Calculated properties

gaseous TiCp(NMe2), name: (cyclopentadienyl)(dimethylamido)titanium | CCSD(T)//ωB97X-D3(BJ) (remark: not checked against measurements) | vertical ionization energy: 5.84 eV | adiabatic ionization energy (the cation is rearranged): 5.56 eV
a-In-Ga-O (cation ratio In:Ga = 1:5), O atom (bonded to 1 In and 2 Ga; 2.60 Å from the defect) at interstitial H (charge -1; as H on metal; nearest metals Ga at 1.5 Å, In at 2.3 Å, Ga at 2.3 Å, Ga at 3.5 Å and Ga at 3.5 Å) | LAK on r2SCAN geometries (remark: such values missed their lab check; a learned potential made the glass; usually not the lowest form at this charge; includes a lasting rearrangement of the glass) | quadrupole coupling C_Q of ¹⁷O: 5.08 MHz
HBr on GaN(0001) with H bonded to the outermost Ga layer, one free Ga site per four, molecular adsorption, coverage 0.95 nm⁻² | r2SCAN+rVV10 (remark: the slab has an unscreened polarization field; at best metastable, as a reacted form is lower in r2SCAN+rVV10) | net Bader charge on the adsorbate: -0.03 e | vacuum level shift on adsorption: 0.39 eV
a-In–Ga–Zn–O with cation ratio In:Ga:Zn = 4:1:1, In atom (with a share of the trapped electrons; neighbours O at 2.01, 2.16 and 2.19 Å; nearest metal In at 2.74 Å; 4.03 Å from the defect) at interstitial H (charge -1; as a hydroxyl; nearest metals In at 2.6 Å, In at 2.7 Å, In at 2.7 Å, In at 3.0 Å and In at 3.1 Å) | r2SCAN meta-GGA (remark: not checked against measurements; a learned potential made the glass; it may ionize in a larger cell; metals trap two of the electrons, and in HSE06 such forms are almost never as stable as charge +1; without the cell's charged background, about 0.2 eV higher per unit of positive charge; with the core hole its sign may differ) | initial-state In 1s binding-energy shift (relative to its element's mean in the defect-free film): 0.01 eV | initial-state In 1s binding-energy shift (relative to the same atom without the defect): 0.14 eV
ZrO2/SiO2 bilayer on (001) silicon, interstitial O (charge -2; 3.2 Å into the amorphous ZrO2 from the SiO2/ZrO2 interface nearest the channel's lower face; nearest its centre are O at 0.0 Å, Zr at 2.0 Å and Zr at 2.2 Å) in a stack | PBEsol on HSE06 geometries (remark: atoms' shifts narrowly missed their lab check; one small model of the interface; includes a wider rearrangement of the stack) | initial-state O 1s binding-energy shift caused by the defect (one atom 2.7 Å from the defect's centre): 0.13 eV | initial-state O 1s binding-energy shift caused by the defect (one atom 3.0 Å from the defect's centre): 0.02 eV | initial-state Zr 3d binding-energy shift caused by the defect (one atom 3.0 Å from the defect's centre): -0.05 eV | initial-state O 1s binding-energy shift caused by the defect (one atom 3.1 Å from the defect's centre, the lower in value of 2 sorts there): 0.10 eV | initial-state O 1s binding-energy shift caused by the defect (one atom 3.1 Å from the defect's centre, the higher in value of 2 sorts there): 0.16 eV | initial-state O 1s binding-energy shift caused by the defect (one atom 3.2 Å from the defect's centre): -0.07 eV
a-In–Ga–Zn–O with cation ratio In:Ga:Zn = 1:1:2, O atom (bonded to 1 In, 1 Ga and 2 Zn; 2.91 Å from the defect) at an O vacancy holding one H (charge -1; as H on metal; the missing O was bonded to 1 In, 1 Ga and 2 Zn; nearest metals In at 1.7 Å, Zn at 2.1 Å, Zn at 2.2 Å, Ga at 2.6 Å and Ga at 3.5 Å) | r2SCAN meta-GGA (remark: such values missed their lab check; a learned potential made the glass; metals trap two of the electrons, and in HSE06 such forms are almost never as stable as charge +1) | quadrupole coupling C_Q of ¹⁷O: 4.28 MHz | field-gradient asymmetry η: 0.39
bare TiC(100) surface, ordered monolayer of the amine C8H19N (R-NH2 → RNH2*, R = octyl), Γ = 3.57 molecules nm⁻², 1/cell | rev-vdW-DF2 (remark: this kind of calculation missed its lab check) | monolayer thickness (from the uncoated surface's top atom to the molecules', not counting H): 8.2 Å
O vacancy with added F near the amorphous HfO2/amorphous Al2O3 interface, depth in a-HfO2 = 5.5 Å, relative to interface 1 | r2SCAN meta-GGA (remark: one site in one model; a lower structure may be missing; includes a wider rearrangement of the stack; not checked against measurements) | binding energy (positive if bound) relative to a free F atom (Fermi level at the VBM of amorphous HfO2): 3.51 eV | binding energy (positive if bound) relative to a free F atom (Fermi level at mid-gap of amorphous HfO2): 5.73 eV